| compound | space group | system | functional | remark | result |
|---|---|---|---|---|---|
| O-vacancy–H complex near the interface of HfO$_2$ on SiO$_2$ on Si(001) (model 2) | - | d = 0.0 Å into Si, interface 1: upper Si(001)/SiO$_2$ | DFT-r2SCAN | one site in one model; shallow levels aren't counted | stable charge state at the Si VBM 1 e; defect charge state with the Fermi level at the Si conduction band edge -1 e |
| reaction 12/5 Ti5Si3(s) + Ti(CH3)Cl3(g) → 9/5 Ti5Si4(s) + 3/2 TiCl2(s) + 3/2 TiH2(s) + TiC(s) | - | - | rev-vdW-DF2 | this method missed its lab check, putting depositions too far uphill | ZPE-uncorrected reaction energy (electronic energies only) -3.57 eV; thermodynamic driving force as ΔG of reaction at 200 °C, each gas at 1 bar -2.24 eV; thermodynamic driving force as ΔG of reaction at 300 °C, each gas at 1 bar -1.94 eV; thermodynamic driving force as ΔG of reaction at 400 °C, each gas at 1 bar -1.65 eV |
| zinc blende InP | F-43m | substitutional Ga on the P site, charge -1, spin 1/2, about C1 symmetry, nucleus: Ga with 4 In at 2.52 to 2.68 Å, part of the defect and with the most spin | DFT-HSE06 | the isotropic part lacks core polarization | ⁶⁹Ga A-tensor eigenvalue of least magnitude 106 MHz; intermediate-magnitude principal value of the ⁶⁹Ga hyperfine tensor -147 MHz; largest-magnitude principal value of the ⁶⁹Ga hyperfine tensor -148 MHz |
| α-quartz SiO$_2$(10-10) with 7.6 vicinal silanols per nm² | - | band of the O-H stretch of weakly hydrogen-bonded OH bonded to Si (one mode per cell) at the reacting site before the step O-H* + SiMe3(NMe2) → O-SiMe3* + HNMe2, A$_{cell}$ = 1.3 nm² | r²SCAN+rVV10 | not checked against measurements | per-cell infrared absorption intensity for light polarized normal to the surface 8.9 km/mol |
| gaseous MnEt(CO)4 | - | name: tetracarbonyl(ethyl)manganese | G0W0@ωB97X-D3(BJ)//ωB97X-D3(BJ) | not checked against measurements | IE of occupied level 7, numbered from the top with degenerate levels merged 14.0 eV; IE of occupied level 8, numbered from the top with degenerate levels merged 14.5 eV; IE of occupied level 9, numbered from the top with degenerate levels merged 14.5 eV; IE of occupied level 10, numbered from the top with degenerate levels merged 14.8 eV; IE of occupied level 11, numbered from the top with degenerate levels merged 15.5 eV; IE of occupied level 12, numbered from the top with degenerate levels merged 15.5 eV |
| ligand swap between (cod)Ru(CH2CHCH2)2 and AlCl3 in the gas phase, forming (cod)Ru(CH2CHCH2)Cl + Al(CH2CHCH2)Cl2 | - | cod: 1,5-cyclooctadiene | transition-state theory with Eckart tunneling on PBE0-D3(BJ)//ωB97X-D3(BJ) | not checked against measurements; in ωB97M-V at 300 °C it's limited by the products' separation, so only an upper bound | base-10 logarithm of the limiting high-pressure rate constant k$_∞$ in cm³ molecule⁻¹ s⁻¹ at 100 °C -23.0; base-10 logarithm of the limiting high-pressure rate constant k$_∞$ in cm³ molecule⁻¹ s⁻¹ at 200 °C -19.5; base-10 logarithm of the limiting high-pressure rate constant k$_∞$ in cm³ molecule⁻¹ s⁻¹ at 300 °C -17.3; base-10 logarithm of the limiting high-pressure rate constant k$_∞$ in cm³ molecule⁻¹ s⁻¹ at 400 °C -16.0 |
| fluorinated monoclinic HfO$_2$(001) (7.6 bridging F per nm²) after a further 0.9 replacements per nm² of O by 2 F | - | recoil ejection of HfF from the surface, HfF launched outward along the surface normal with 16.03 eV, all its atoms at one velocity, 3 Hf-O and 3 Hf-F surface bonds, Hf 1.70 Å below the highest atom, 1.06 nm² cell at 0 K, single run, the outgoing fragment being the kicked atoms with any ligands still hanging on, minus any that broke away | r²SCAN molecular dynamics | may be off, as the trajectory didn't conserve energy well | Δz(t = 140.45 fs) of the outgoing fragment 3.53 Å; Δz(t = 171.56 fs) of the outgoing fragment 4.04 Å; Δz(t = 201.56 fs) of the outgoing fragment 4.52 Å; Δz(t = 231.56 fs) of the outgoing fragment 5.00 Å; Δz(t = 266.17 fs) of the outgoing fragment 5.53 Å; Δz(t = 303.17 fs) of the outgoing fragment 6.03 Å |
| a-InZnO (In:Zn = 1:1) | - | O atom (bonded to 1 In and 2 Zn; 3.07 Å from the defect) at an O vacancy holding one H (charge -1; as H on metal; the missing O was bonded to 1 In and 2 Zn; nearest metals Zn at 1.7 Å, In at 1.9 Å, Zn at 2.0 Å, Zn at 3.1 Å and Zn at 3.4 Å) | LAK on r²SCAN geometries | such values missed their lab check; a learned potential made the glass; it may ionize in a larger cell; metals trap two of the electrons, and in HSE06 such forms are almost never as stable as charge +1 | nuclear quadrupole coupling constant C_Q of ¹⁷O 4.61 MHz |
| otherwise clean Ge(001)-2×1 | - | reaction GeCl3* → GeCl2* + Cl* (decomposition of an adsorbed fragment; the group's Cl moves to a surface Ge atom that is two bonds from its site, and its Ge atom bonds to a surface Ge atom that is bonded to its site) at neighbouring atoms of two dimers in one row (Ge-GeCl3 and Ge-Cl), 2.56 nm² cell | r²SCAN+rVV10 | not checked against measurements; other bonds change too; the surface rearranged as it relaxed | reaction energy 0.14 eV |
| amorphous oxide with a metal composition of In:Ga:Zn = 1:4:1 | - | O atom (bonded to 1 In and 2 Ga; 2.92 Å from the defect) at an O vacancy holding one H (charge -1; as H on metal; the missing O was bonded to 1 In, 1 Ga and 1 Zn; nearest metals Ga at 1.7 Å, In at 2.0 Å, Zn at 2.2 Å, Ga at 3.2 Å and Ga at 3.7 Å) | LAK on r²SCAN geometries | such values missed their lab check; a learned potential made the glass; metals trap two of the electrons, and in HSE06 such forms are almost never as stable as charge +1 | nuclear quadrupole coupling constant C_Q of ¹⁷O 4.74 MHz |
| diamond cubic Si | - | substitutional B neighboring substitutional Pt, total magnetization (μB): 0 for q = +1, 1 for q = 0 | DD-r²SCAN | such barriers missed their lab check, and real ones can be far lower | nonradiative electron capture barrier in the Marcus approximation, charge state +1 before capture 2.14 eV; ΔE$_b$ for h⁺ capture (Marcus), initial charge state 0 0.13 eV |
| SiH$_2$I adsorbed on Si-terminated MnP-type RhSi(011) (axes b < a < c) precovered with 8.8 Cl per nm² | - | lateral cell area: 1.58 nm² | rev-vdW-DF2 | - | adsorbate net charge from Bader charge analysis 0.70 e; adsorbate-induced work function change -0.33 eV; highest harmonic wavenumber of the adsorbate 2188 cm⁻¹ |
| wurtzite GaN with Sr on 4.17% of the cation sites and Ge on 4.17% of the cation sites | - | stress-free, one quasi-random Ga44Sr2Ge2N48 cell | DFT-r2SCAN | the same calculation in r2SCAN+rVV10 missed its lab check | basal-plane high-frequency permittivity ε$_∞$,11, 3 ∥ c 5.51; electronic contribution-only relative permittivity ε$_∞$,33, 3 ∥ c 5.65 |
| a-InZnO (In:Zn = 1:5) | - | Zn atom (bonded to 4 O; 3.99 Å from the defect) at interstitial H (charge -1; as a hydroxyl; nearest metals Zn at 2.4 Å, Zn at 2.5 Å, Zn at 2.7 Å, Zn at 2.8 Å and In at 2.8 Å) | HSE06 on r²SCAN geometries | such values missed their lab check; a learned potential made the glass; it may ionize in a larger cell; metals trap two of the electrons, and in HSE06 such forms are almost never as stable as charge +1; includes a lasting rearrangement of the glass | ⁶⁷Zn NQCC (C_Q) 25.1 MHz |
| hydroxylated alpha-phase Al$_2$O$_3$ (0001) with 15.3 × 10¹⁴ bridging OH groups per cm² | - | C atom (in a molecule with no bond to the surface; bonded to 2 H and 2 C; one of 4 alike) of intact adsorbed HexSH, surface coverage 0.73 nm⁻² | r²SCAN on r²SCAN+rVV10 geometries | - | net Bader charge of the carbon atom in the ground state 0.06 e; Bader charge on core-ionised C, counting the hole's positive charge -1.06 e; gain in QTAIM electron population of the adsorbate due to the core hole (exaggerates the charge transfer) 0.06; initial-state C 1s CLS range over like atoms (max − min) 0.16 eV |
| Pd at the coincidence interface of Cu(111) with Ti(0001) | - | one solute atom per 0.66 nm², matched at 4:3 surface cells, rotated by 30°, Ti strained by -0.6% and -0.6% | DFT-r2SCAN | not checked against measurements; an idealized interface, with no sites tried inside the Ti; the conductor would break within itself first | solute segregation energy to the free Cu fracture surface relative to a substitutional site in bulk Cu (negative if bound) -0.17 eV |